- low quartz (SiO2), Al incorporated on the Si sublattice next to C incorporated on the Si sublattice (Al(Si)–C(Si)), charge -1, C1 symmetry, local vibrational mode: the 2nd highest of 5, in a phonon gap: PBEsol at r2SCAN's lattice (remark: its lab check passed, but had no case like this) harm. freq. 954 1/cm
- otherwise H-covered Si(001)-2×1, band of the Si-H stretch of SiH bonded to Cl and two Si (one mode per cell) at the reacting site before the step Cl* + H* → HCl(g) (with both atoms from the first of two neighbouring top atoms that aren't dimerised (SiH-Cl and SiH-H); each site atom also has an outer H), 2.4 nm² cell: rev-vdW-DF2 harm. freq. 2087 1/cm